DFT results

crystal	space group	measured	functional	formation energy [eV atom⁻¹]
Ba3AgWO6F	P21	-	DFT-r2SCAN	-2.7
Ag32O15N16TeS8	P1	-	r2SCANh	0.0
Cs7In7Al2S16	P1	-	r2SCAN+rVV10	-1.2
AgMgGaSe3	Cm	-	r2SCAN+rVV10	-0.8
ilmenite-type zinc metatitanate	-	formation enthalpy -309.1 kcal/mol, or -2.681 eV/atom (298 K)	r2SCANh	-2.7
Hf2ZnSbAs2	P-4m2	-	DFT (LDA)	-0.6
V5B2HSe	I4/mcm	-	DFT-r2SCAN	-0.7
TaV4W17SnAs	I4mm	-	DFT-r2SCAN	-0.1